Relaxed structures from a DFT study of an O vacancy near the interface of GeO2 on Ge(110)

They can include metastable forms and reference structures, such as a clean host or a free molecule. Learned potentials proposed many of the starting structures, and made any amorphous part.

A periodic cell (Ge127H4O70, charge +2), relaxed in r2SCAN:
201
Lattice="11.3532 0 0 0 12.0419 0 -0.2367 0.3268 27.2834" pbc="T T T"
Ge 2.751 2.115 0.699
Ge 8.435 6.135 0.67
Ge 2.623 6.155 0.696
Ge 2.623 10.102 0.747
Ge 8.382 10.127 0.747
Ge 1.302 0.159 0.843
Ge 7.072 0.139 0.877
Ge 8.63 1.972 0.931
Ge 7.213 3.997 0.86
Ge 1.302 4.087 0.891
Ge 1.183 8.132 0.954
Ge 7.018 8.132 0.985
Ge 4.233 2.115 2.695
Ge 4.215 6.097 2.667
Ge 5.556 0.049 2.786
Ge 5.699 4.087 2.817
Ge 9.833 6.11 2.777
Ge 4.126 10.09 2.772
Ge 9.793 10.126 2.789
Ge 9.969 2.089 2.938
Ge 11.308 4.123 2.927
Ge 11.311 12.074 2.891
Ge 5.611 8.101 2.961
Ge 11.22 8.122 2.974
Ge 2.788 2.083 4.728
Ge 2.815 6.083 4.733
Ge 6.981 0.066 4.798
Ge 8.434 2.057 4.84
Ge 8.441 6.082 4.831
Ge 2.782 10.073 4.833
Ge 8.424 10.111 4.826
Ge 1.383 0.058 4.872
Ge 1.38 4.108 4.888
Ge 7.019 4.089 4.88
Ge 1.353 8.083 4.893
Ge 7.012 8.103 4.957
Ge 4.165 2.075 6.785
Ge 9.858 2.065 6.848
Ge 4.192 6.093 6.779
Ge 9.851 10.096 6.827
Ge 5.588 12.102 6.814
Ge 5.601 4.064 6.875
Ge 11.28 4.067 6.863
Ge 9.845 6.083 6.872
Ge 11.277 8.074 6.876
Ge 4.18 10.092 6.859
Ge -0.057 12.085 6.871
Ge 5.614 8.074 6.965
Ge 8.444 2.048 8.842
Ge 2.752 2.058 8.803
Ge 2.763 6.065 8.764
Ge 8.426 10.079 8.841
Ge 7.011 12.101 8.807
Ge 1.323 4.083 8.883
Ge 7.016 4.066 8.903
Ge 8.441 6.059 8.911
Ge 1.321 8.07 8.871
Ge 2.761 10.061 8.871
Ge 1.33 12.098 8.902
Ge 7.008 8.077 9
Ge 4.179 2.049 10.804
Ge 4.153 6.048 10.768
Ge 9.82 10.074 10.847
Ge 5.611 12.069 10.812
Ge 9.845 2.102 10.862
Ge -0.093 4.085 10.889
Ge 5.589 4.051 10.901
Ge 11.244 8.078 10.864
Ge 4.211 10.058 10.863
Ge 11.249 12.077 10.92
Ge 9.794 6.08 10.995
Ge 5.61 8.015 11.051
Ge 2.625 6.03 12.664
Ge 7.139 12.085 12.725
Ge 2.721 2.067 12.763
Ge 8.411 2.117 12.842
Ge 1.339 8.093 12.812
Ge 8.45 9.986 12.879
Ge 2.852 10.053 12.88
Ge 1.405 12.045 12.882
Ge 1.209 4.025 12.997
Ge 6.882 4.107 13.011
Ge 8.409 6.038 13.085
Ge 6.937 8.062 13.191
O 3.886 6.329 13.886
Ge 5.807 0.195 14.718
Ge 4.127 1.999 14.751
Ge 9.881 2.03 14.821
Ge 0.004 7.9 14.836
Ge 11.171 11.953 14.752
Ge 9.898 9.878 14.854
Ge 4.302 10.271 14.893
Ge 5.449 4.045 15.117
Ge 9.982 5.871 15.053
Ge 0.109 3.889 15.229
Ge 5.616 8.248 15.433
Ge 4.272 6.2 15.63
O 2.906 1.599 16.029
O 6.973 0.343 16.102
H 8.973 9.855 16.068
O 6.755 3.547 16.226
O 1.157 7.976 16.196
O 3.104 10.659 16.178
O 9.018 6.131 16.546
O 0.692 11.875 16.522
Ge 8.457 1.191 16.624
Ge 2.503 12.146 16.8
O 6.513 8.58 16.927
Ge 2.327 6.986 17.066
H 6.262 11.657 17.376
O 9.335 11.86 17.43
O 11.079 1.95 17.758
Ge 10.927 0.225 17.959
Ge 6.924 3.436 17.968
O 3.133 8.232 18.008
O 5.678 11.169 17.996
O 8.087 2.143 18.074
O 1.374 5.941 18.123
Ge 9.045 5.709 18.24
Ge 6.261 9.583 18.369
O 2.7 0.336 18.498
O 10.257 4.518 18.603
O 7.492 4.962 18.598
O 5.447 2.962 18.758
Ge 10.909 3.019 19.141
O 7.836 9.464 19.12
O 9.432 7.097 19.229
O 3.653 4.996 19.297
O 0.212 11.451 19.339
O 1.231 3.357 19.471
Ge 1.902 4.968 19.488
Ge 3.475 8.72 19.642
O 5.163 9.064 19.619
Ge 1.905 11.606 19.863
Ge 4.703 3.835 20.083
Ge 8.289 8.102 20.108
O 2.466 10.02 20.222
O 10.112 1.947 20.251
O 6.934 7.03 20.369
O 3.244 7.483 20.831
O 1.315 5.535 21.026
O 3.585 2.984 21.089
O 6.01 4.397 21.081
O 2.038 0.594 21.243
O 7.7 0.755 21.265
O 8.848 8.76 21.63
O 4.818 0.515 21.674
Ge 9.112 1.705 21.665
Ge 6.602 5.923 21.654
Ge 3.387 1.478 21.928
Ge 1.966 6.915 21.858
O 0.627 8.008 22.074
O 6.444 10.404 22.148
O 8.6 3.272 22.161
Ge 6.413 12.156 22.277
O 5.318 6.657 22.584
O 7.978 5.769 22.739
Ge 7.804 9.516 22.834
O 10.157 1.009 22.865
O 0.102 10.553 23.017
O 2.617 6.4 23.401
Ge 8.564 4.319 23.541
Ge 0.281 8.908 23.522
O 2.852 1.814 23.557
O 8.643 10.781 23.663
Ge 10.197 11.545 23.719
O 6.572 0.763 23.901
O 7.221 8.351 23.982
Ge 5.744 7.426 24.075
O 10.167 4.569 24.18
O 4.548 3.86 24.349
O 10.161 8.343 24.335
O 4.412 8.467 24.565
O 1.568 8.652 24.708
Ge 3.041 3.06 24.776
O 7.421 3.797 24.758
O 1.77 4.276 24.832
H 4.101 0.32 24.87
Ge 2.025 6.948 24.94
O 0.177 2.225 25.161
Ge 5.556 12.244 25.234
Ge 0.061 3.99 25.267
Ge 5.886 4.483 25.276
O 6.041 6.219 25.292
O 0.41 6.309 25.432
O 10.543 11.695 25.412
O 6.007 10.566 25.59
Ge 10.424 7.427 25.808
Ge 4.73 9.44 25.992
Ge 10.857 1.111 26.341
O 3.218 2.282 26.34
O 3.074 6.653 26.304
O 9.035 6.54 26.358
O 3.358 10.379 26.529
O 5.988 1.05 26.697
O 9.305 1.852 26.751
H 9.036 10.427 26.795
O 5.658 4.09 26.956
O 11.079 4.253 26.984
O 10.911 8.503 27.097
O 5.322 8.372 27.226

A periodic cell (Ge127H4O70, charge +1, net moment 1 μB), relaxed in HSE06:
201
Lattice="11.3532 0 0 0 12.0419 0 -0.2367 0.3268 27.2834" pbc="T T T"
Ge 2.748 2.132 0.718
Ge 8.469 6.17 0.744
Ge 1.298 0.166 0.841
Ge 2.625 6.188 0.791
Ge 2.655 10.127 0.797
Ge 8.403 10.15 0.812
Ge 7.092 0.159 0.922
Ge 7.235 4.035 0.891
Ge 1.314 4.108 0.915
Ge 8.631 2.008 0.989
Ge 7.049 8.149 1.046
Ge 1.206 8.17 1.039
Ge 4.237 2.132 2.718
Ge 4.227 6.117 2.739
Ge 5.573 0.083 2.826
Ge 5.699 4.115 2.831
Ge 9.868 6.127 2.828
Ge 4.149 10.12 2.817
Ge 9.812 10.152 2.848
Ge -0.026 0.062 2.917
Ge 9.985 2.106 2.98
Ge 11.324 4.144 2.957
Ge 5.614 8.133 2.996
Ge 11.23 8.157 3.043
Ge 7.004 0.085 4.837
Ge 2.805 2.101 4.763
Ge 2.827 6.104 4.807
Ge 1.406 0.069 4.891
Ge 8.446 2.086 4.881
Ge 1.406 4.114 4.913
Ge 7.034 4.1 4.886
Ge 8.448 6.105 4.858
Ge 1.384 8.099 4.948
Ge 2.798 10.102 4.87
Ge 8.433 10.136 4.869
Ge 7.034 8.113 4.978
Ge 4.191 2.08 6.808
Ge 5.61 12.119 6.847
Ge 9.885 2.074 6.869
Ge -0.052 4.088 6.89
Ge 5.62 4.083 6.883
Ge 4.216 6.095 6.85
Ge 9.875 6.087 6.878
Ge -0.058 8.089 6.919
Ge 4.213 10.095 6.875
Ge 9.881 10.101 6.854
Ge -0.049 12.11 6.879
Ge 5.629 8.094 6.976
Ge 2.758 2.066 8.815
Ge 7.057 12.096 8.825
Ge 8.472 2.063 8.864
Ge 1.356 4.085 8.898
Ge 7.054 4.066 8.88
Ge 2.785 6.079 8.853
Ge 8.473 6.074 8.914
Ge 1.352 8.067 8.916
Ge 2.769 10.077 8.865
Ge 8.464 10.08 8.863
Ge 1.352 12.089 8.897
Ge 7.051 8.069 8.977
Ge 4.199 2.045 10.793
Ge 4.228 10.05 10.836
Ge 5.612 12.075 10.793
Ge 9.896 2.082 10.861
Ge -0.061 4.09 10.913
Ge 5.613 4.051 10.858
Ge 4.199 6.047 10.866
Ge -0.041 8.057 10.938
Ge 9.873 10.039 10.866
Ge -0.09 12.07 10.905
Ge 9.839 6.072 10.979
Ge 5.631 8.042 11.001
Ge 7.135 12.068 12.699
Ge 2.745 2.037 12.763
Ge 8.44 2.08 12.812
Ge 6.928 4.042 12.925
Ge 2.795 6.022 12.878
Ge 1.436 8.057 12.914
Ge 8.447 9.999 12.852
Ge 2.883 10.065 12.861
Ge 1.417 12.024 12.856
Ge 1.321 4.036 12.951
Ge 8.389 6.027 13.019
Ge 6.952 8.052 13.12
Ge 5.822 0.181 14.695
Ge 4.153 1.964 14.736
Ge 11.194 11.947 14.734
Ge 9.863 1.977 14.808
Ge 9.859 9.915 14.833
Ge 5.425 4.045 14.92
Ge -0.042 7.96 14.868
Ge 4.322 10.283 14.862
Ge -0.023 3.936 15.039
Ge 9.916 5.95 14.99
Ge 4.077 6.12 14.984
Ge 5.46 8.148 15.215
O 6.991 0.315 16.076
O 2.97 1.573 16.051
H 8.965 9.911 16.072
O 3.036 10.642 16.065
O 6.665 3.752 16.164
O 2.809 6.005 16.24
O 0.791 8.057 16.442
O 8.98 6.207 16.493
O 0.7 11.88 16.509
Ge 8.432 1.192 16.621
Ge 2.518 12.116 16.773
O 6.145 8.082 16.862
H 6.3 11.374 17.181
Ge 1.951 7.094 17.302
O 9.339 11.918 17.467
O 5.599 10.805 17.558
O 11.174 1.957 17.749
Ge 10.953 0.247 17.938
Ge 6.833 3.518 17.879
O 7.963 2.197 17.984
O 2.991 8.265 18.049
Ge 9.018 5.703 18.155
Ge 6.121 9.27 18.167
O 10.182 4.433 18.33
O 2.743 0.247 18.473
O 1.148 6.131 18.506
O 7.477 4.98 18.566
O 5.365 3.066 18.69
O 7.741 9.24 18.818
Ge 10.858 3.046 19.083
O 9.427 7.011 19.236
O 0.23 11.476 19.321
O 3.545 5.045 19.361
O 1.105 3.448 19.596
O 5.098 9.013 19.55
Ge 1.823 5.027 19.682
Ge 3.409 8.717 19.678
Ge 1.911 11.616 19.862
Ge 8.25 8.061 19.996
O 9.988 1.979 20.134
Ge 4.648 3.885 20.055
O 2.471 10.049 20.283
O 6.9 7.03 20.356
O 3.172 7.492 20.868
O 3.562 2.996 21.056
O 5.966 4.419 21.05
O 2.037 0.631 21.217
O 7.645 0.853 21.281
O 1.361 5.491 21.288
O 8.787 8.866 21.442
Ge 9.101 1.744 21.619
Ge 6.581 5.926 21.64
O 4.798 0.569 21.688
Ge 3.366 1.517 21.93
Ge 1.979 6.943 22.001
O 8.708 3.326 22.149
O 6.414 10.467 22.085
O 0.651 8.042 22.199
Ge 6.385 12.207 22.284
O 5.314 6.668 22.575
O 10.184 1.004 22.747
O 7.975 5.778 22.692
Ge 7.781 9.562 22.706
O 0.145 10.609 23.092
Ge 8.589 4.363 23.526
O 2.682 6.511 23.533
O 8.656 10.808 23.509
O 2.876 1.858 23.563
Ge 0.314 8.977 23.624
Ge 10.184 11.591 23.681
O 7.23 8.377 23.837
O 6.553 0.76 23.917
Ge 5.763 7.46 24.047
O 10.162 4.625 24.225
O 4.545 3.915 24.383
O 10.196 8.423 24.425
O 4.467 8.502 24.597
O 7.41 3.815 24.685
Ge 3.047 3.1 24.789
O 1.748 4.279 24.807
O 1.607 8.749 24.796
H 4.111 0.328 24.927
Ge 2.053 7.053 25.053
O 0.131 2.231 25.157
O 6.103 6.251 25.24
Ge 0.06 3.986 25.272
Ge 5.914 4.523 25.269
Ge 5.571 12.252 25.277
O 10.396 11.765 25.388
O 0.443 6.401 25.48
O 6.035 10.582 25.615
Ge 10.454 7.49 25.887
Ge 4.78 9.448 26.04
Ge 10.821 1.127 26.352
O 3.208 2.333 26.351
O 9.072 6.606 26.436
O 3.086 6.72 26.407
O 3.413 10.371 26.596
O 6.013 1.05 26.732
O 9.324 1.922 26.814
O 5.72 4.148 26.946
H 9.055 10.436 26.859
O -0.231 4.293 26.977
O 5.401 8.369 27.234
O 10.954 8.562 27.164

A periodic cell (Ge127H4O70), relaxed in HSE06:
201
Lattice="11.3532 0 0 0 12.0419 0 -0.2367 0.3268 27.2834" pbc="T T T"
Ge 2.761 2.095 0.696
Ge 2.612 6.144 0.723
Ge 8.455 6.122 0.75
Ge 1.32 0.123 0.842
Ge 2.644 10.068 0.796
Ge 8.383 10.109 0.797
Ge 7.07 0.114 0.921
Ge 7.248 3.975 0.886
Ge 1.307 4.06 0.899
Ge 8.645 1.94 0.955
Ge 1.188 8.119 1.012
Ge 7.03 8.103 1.029
Ge 4.237 2.111 2.71
Ge 4.218 6.089 2.697
Ge 5.573 0.062 2.837
Ge 5.703 4.09 2.819
Ge 9.86 6.099 2.828
Ge 4.153 10.093 2.807
Ge 9.807 10.129 2.829
Ge -0.018 0.034 2.908
Ge 9.987 2.076 2.959
Ge -0.027 4.119 2.954
Ge 5.61 8.103 2.988
Ge 11.223 8.128 3.024
Ge 7.008 0.082 4.842
Ge 2.806 2.095 4.76
Ge 2.829 6.095 4.784
Ge 1.409 0.06 4.885
Ge 8.453 2.083 4.869
Ge 1.403 4.107 4.922
Ge 7.033 4.095 4.878
Ge 8.452 6.096 4.862
Ge 1.384 8.092 4.926
Ge 2.804 10.095 4.861
Ge 8.435 10.13 4.86
Ge 7.035 8.104 4.971
Ge 4.192 2.095 6.811
Ge 4.216 6.106 6.837
Ge 9.882 10.114 6.849
Ge -0.045 0.081 6.869
Ge 5.616 0.093 6.853
Ge 9.89 2.09 6.864
Ge -0.043 4.101 6.918
Ge 5.625 4.096 6.876
Ge 9.882 6.099 6.881
Ge -0.052 8.103 6.903
Ge 4.221 10.106 6.869
Ge 5.638 8.103 6.977
Ge 2.764 2.098 8.826
Ge 2.79 6.11 8.849
Ge 7.066 12.134 8.83
Ge 8.487 2.101 8.868
Ge 1.361 4.116 8.946
Ge 7.061 4.099 8.871
Ge 8.49 6.1 8.923
Ge 1.36 8.101 8.897
Ge 2.78 10.11 8.858
Ge 8.469 10.113 8.865
Ge 1.358 12.121 8.882
Ge 7.061 8.095 8.984
Ge 4.207 2.101 10.806
Ge 5.624 4.105 10.85
Ge 4.242 10.101 10.829
Ge 5.62 12.13 10.796
Ge 9.909 2.131 10.87
Ge 4.201 6.095 10.866
Ge -0.035 8.114 10.914
Ge 9.885 10.099 10.864
Ge -0.065 12.125 10.889
Ge -0.034 4.13 10.999
Ge 9.86 6.117 10.99
Ge 5.64 8.092 11.011
Ge 7.146 12.142 12.693
Ge 2.795 2.071 12.81
Ge 8.454 2.142 12.823
Ge 1.412 12.089 12.845
Ge 6.943 4.11 12.909
Ge 2.795 6.106 12.886
Ge 1.446 8.147 12.876
Ge 2.903 10.147 12.852
Ge 8.466 10.083 12.857
Ge 8.404 6.103 13.023
Ge 1.376 4.075 13.054
Ge 6.983 8.131 13.121
Ge 5.87 0.249 14.71
Ge 4.206 2.032 14.798
Ge 9.857 1.984 14.812
Ge -0.041 8.103 14.813
Ge 9.876 10.061 14.833
Ge -0.067 12.035 14.789
Ge 5.439 4.154 14.9
Ge 4.355 10.376 14.855
Ge 9.943 6.071 14.977
Ge 4.117 6.244 14.953
Ge -0.099 3.991 15.107
Ge 5.502 8.253 15.221
O 7.044 0.332 16.078
O 3.037 1.667 16.098
O 6.735 4.053 16.11
H 9.002 10.04 16.087
O 3.145 10.74 16.084
O 2.861 6.214 16.231
O 0.856 8.287 16.341
O 0.772 11.961 16.349
O 9.076 6.4 16.503
Ge 8.465 1.226 16.665
Ge 2.452 12.188 16.742
O 6.12 8.164 16.892
Ge 2.035 7.392 17.227
H 6.348 11.419 17.231
Ge 0.223 3.641 17.551
O 5.634 10.89 17.636
O 11.129 1.965 17.709
Ge 6.915 3.724 17.809
O 9.237 12.095 17.751
O 7.985 2.376 17.896
O 3.055 8.54 18.023
Ge 9.175 5.835 18.152
Ge 6.099 9.334 18.223
O 2.729 0.262 18.446
O 10.373 4.613 18.383
O 1.278 6.469 18.487
O 5.42 3.238 18.556
O 1.636 3.72 18.588
O 7.624 5.121 18.555
Ge 10.435 0.787 18.795
O 7.722 9.274 18.862
O 9.494 7.13 19.282
Ge 2.044 5.192 19.408
O 3.793 5.314 19.39
O 0.149 11.587 19.387
O 5.091 9.077 19.626
Ge 3.379 8.864 19.713
Ge 1.832 11.723 19.819
Ge 4.739 3.973 19.981
Ge 8.266 8.115 20.036
O 9.871 1.706 20.149
O 2.425 10.177 20.327
O 6.935 7.071 20.436
O 3.599 3.051 20.899
O 3.082 7.606 20.866
O 6.085 4.369 21.005
O 1.452 5.362 21.039
O 1.977 0.788 21.148
O 7.566 0.669 21.344
O 8.752 8.955 21.489
O 4.726 0.566 21.64
Ge 9.034 1.554 21.642
Ge 6.653 5.875 21.639
Ge 3.348 1.606 21.829
Ge 1.903 6.828 21.872
O 8.655 3.155 22.142
O 0.483 7.806 22.125
O 6.277 10.398 22.232
Ge 6.251 12.146 22.328
O 5.333 6.513 22.593
O 8.045 5.683 22.682
Ge 7.705 9.539 22.774
O 10.095 0.904 22.854
O 0.015 10.452 22.997
O 2.586 6.37 23.416
O 2.894 1.925 23.482
Ge 8.602 4.229 23.485
Ge 0.217 8.819 23.512
O 8.564 10.737 23.674
Ge 10.136 11.457 23.719
O 7.207 8.273 23.838
O 6.389 0.744 23.948
Ge 5.744 7.358 24.043
O 10.171 4.495 24.195
O 4.549 3.917 24.386
O 10.129 8.314 24.397
O 4.433 8.392 24.574
O 1.552 8.625 24.645
O 7.424 3.743 24.681
Ge 3.058 3.09 24.77
O 1.742 4.248 24.844
Ge 2.003 6.938 24.95
H 3.981 12.279 24.993
O 0.173 2.152 25.169
Ge 0.054 3.905 25.275
Ge 5.94 4.464 25.269
O 6.117 6.192 25.272
Ge 5.451 12.182 25.31
O 10.509 11.635 25.402
O 0.403 6.316 25.463
O 5.956 10.514 25.6
Ge 10.432 7.423 25.869
Ge 4.729 9.347 26.015
Ge 10.853 1.034 26.342
O 3.215 2.297 26.324
O 3.041 6.67 26.325
O 9.067 6.537 26.453
O 3.344 10.249 26.563
O 5.915 0.967 26.768
O 9.329 1.797 26.787
H 9.031 10.401 26.841
O 5.737 4.07 26.942
O 11.101 4.209 26.981
O 10.956 8.522 27.116
O 5.371 8.303 27.232

A periodic cell (Ge127H4O70, charge +2), relaxed in HSE06:
201
Lattice="11.3532 0 0 0 12.0419 0 -0.2367 0.3268 27.2834" pbc="T T T"
Ge 2.75 2.132 0.715
Ge 8.472 6.17 0.739
Ge 1.3 0.168 0.831
Ge 2.627 6.189 0.789
Ge 2.655 10.129 0.792
Ge 8.408 10.15 0.805
Ge 7.096 0.158 0.919
Ge 7.24 4.036 0.882
Ge 1.317 4.108 0.913
Ge 8.633 2.008 0.985
Ge 7.054 8.15 1.041
Ge 1.21 8.171 1.038
Ge 4.242 2.129 2.712
Ge 4.232 6.115 2.735
Ge 5.575 0.079 2.823
Ge 5.702 4.112 2.822
Ge 9.871 6.126 2.823
Ge 4.151 10.117 2.812
Ge 9.816 10.15 2.842
Ge -0.024 0.059 2.908
Ge 9.99 2.104 2.975
Ge 11.326 4.143 2.955
Ge 5.617 8.132 2.991
Ge 11.232 8.155 3.041
Ge 7.007 0.081 4.833
Ge 2.808 2.097 4.755
Ge 2.83 6.102 4.801
Ge 1.409 0.065 4.884
Ge 8.447 2.082 4.872
Ge 1.412 4.11 4.909
Ge 7.037 4.097 4.879
Ge 8.449 6.101 4.85
Ge 1.387 8.096 4.945
Ge 2.799 10.099 4.864
Ge 8.435 10.132 4.863
Ge 7.037 8.111 4.973
Ge 4.195 2.074 6.799
Ge 4.219 6.091 6.844
Ge 9.882 10.098 6.85
Ge 5.61 12.113 6.84
Ge 9.889 2.068 6.861
Ge -0.055 4.083 6.881
Ge 5.62 4.078 6.874
Ge 9.878 6.084 6.869
Ge -0.057 8.086 6.915
Ge 4.213 10.092 6.87
Ge -0.045 12.103 6.872
Ge 5.629 8.09 6.97
Ge 2.763 2.057 8.805
Ge 8.466 2.055 8.848
Ge 2.789 6.08 8.848
Ge 7.054 12.089 8.821
Ge 1.369 4.081 8.884
Ge 7.053 4.061 8.874
Ge 8.468 6.069 8.898
Ge 1.353 8.065 8.913
Ge 2.775 10.071 8.863
Ge 8.463 10.074 8.859
Ge 1.353 12.084 8.893
Ge 7.05 8.066 8.974
Ge 4.202 2.038 10.785
Ge 9.89 2.068 10.85
Ge 4.228 10.043 10.84
Ge 5.612 12.067 10.79
Ge 5.613 4.045 10.854
Ge -0.087 4.084 10.875
Ge 4.201 6.044 10.862
Ge -0.039 8.061 10.936
Ge 9.866 10.035 10.867
Ge -0.089 12.059 10.902
Ge 9.841 6.08 10.96
Ge 5.64 8.032 11.002
Ge 7.124 12.055 12.71
Ge 2.761 2.001 12.764
Ge 8.418 2.081 12.785
Ge 1.366 4.028 12.897
Ge 6.911 4.04 12.936
Ge 2.809 6.037 12.884
Ge 1.434 8.057 12.913
Ge 8.447 9.991 12.859
Ge 2.898 10.055 12.875
Ge 1.416 12.007 12.852
Ge 8.383 6.016 12.985
Ge 6.945 8.051 13.136
Ge 11.096 3.949 14.728
Ge 5.815 12.216 14.711
Ge 9.819 1.896 14.815
Ge 4.147 1.959 14.751
Ge 11.223 11.921 14.753
Ge 5.417 4.04 14.94
Ge -0.015 8.006 14.891
Ge 9.841 9.923 14.853
Ge 4.324 10.275 14.891
Ge 9.881 6.044 15.01
Ge 4.063 6.111 15.004
Ge 5.455 8.131 15.24
O 2.949 1.573 16.049
O 6.976 0.315 16.099
H 8.962 9.908 16.101
O 3.015 10.645 16.062
O 6.661 3.742 16.177
O 2.762 6.002 16.223
O 8.932 6.204 16.495
O 0.787 8.075 16.473
O 0.694 11.882 16.522
Ge 8.405 1.187 16.663
Ge 2.514 12.117 16.788
O 6.134 8.04 16.883
H 6.281 11.345 17.188
Ge 1.95 7.096 17.321
O 5.575 10.752 17.511
O 9.337 11.92 17.477
O 11.157 1.973 17.722
Ge 6.817 3.524 17.898
Ge 10.947 0.266 17.957
O 7.952 2.205 18.007
O 3.019 8.249 18.047
Ge 9.005 5.708 18.168
Ge 6.113 9.243 18.178
O 10.174 4.435 18.276
O 2.744 0.251 18.483
O 1.138 6.134 18.515
O 7.469 4.983 18.579
O 5.348 3.07 18.696
O 7.738 9.239 18.81
Ge 10.847 3.06 19.066
O 9.431 7.021 19.227
O 0.229 11.495 19.332
O 3.535 5.046 19.356
O 1.092 3.455 19.579
O 5.096 9.017 19.569
Ge 1.818 5.03 19.694
Ge 3.407 8.711 19.687
Ge 1.913 11.619 19.877
Ge 8.254 8.069 20
O 9.978 1.982 20.105
Ge 4.635 3.891 20.067
O 6.907 7.029 20.341
O 2.455 10.04 20.27
O 3.157 7.478 20.861
O 5.96 4.428 21.049
O 3.542 3.004 21.059
O 2.043 0.629 21.23
O 7.645 0.878 21.281
O 1.353 5.484 21.299
O 8.789 8.879 21.439
Ge 9.11 1.756 21.611
Ge 6.581 5.936 21.636
O 4.807 0.591 21.682
Ge 3.369 1.525 21.941
Ge 1.972 6.939 22.01
O 8.751 3.349 22.13
O 6.419 10.483 22.077
O 0.647 8.041 22.203
Ge 6.39 12.222 22.286
O 5.317 6.69 22.564
O 10.203 1.005 22.722
O 7.979 5.788 22.68
Ge 7.782 9.576 22.705
O 0.152 10.61 23.086
Ge 8.601 4.375 23.514
O 2.687 6.512 23.536
O 8.661 10.824 23.499
O 2.878 1.862 23.571
Ge 0.317 8.981 23.628
Ge 10.193 11.6 23.669
O 7.234 8.389 23.834
O 6.555 0.767 23.921
Ge 5.768 7.469 24.042
O 10.165 4.645 24.229
O 4.548 3.921 24.377
O 10.198 8.43 24.429
O 4.47 8.506 24.597
O 7.413 3.814 24.659
Ge 3.052 3.109 24.793
O 1.754 4.288 24.816
O 1.611 8.751 24.798
H 4.112 0.327 24.93
Ge 2.058 7.056 25.056
O 0.128 2.243 25.15
O 6.113 6.254 25.228
Ge 0.062 3.998 25.272
Ge 5.923 4.525 25.255
Ge 5.573 12.254 25.279
O 10.401 11.775 25.376
O 0.449 6.405 25.488
O 6.04 10.586 25.619
Ge 10.457 7.493 25.888
Ge 4.785 9.451 26.04
Ge 10.823 1.134 26.341
O 3.217 2.34 26.354
O 9.075 6.607 26.435
O 3.092 6.722 26.41
O 3.417 10.374 26.596
O 6.012 1.052 26.736
O 9.325 1.922 26.812
O 5.733 4.149 26.933
H 9.064 10.437 26.855
O -0.229 4.295 26.98
O 5.402 8.371 27.237
O 10.952 8.562 27.172
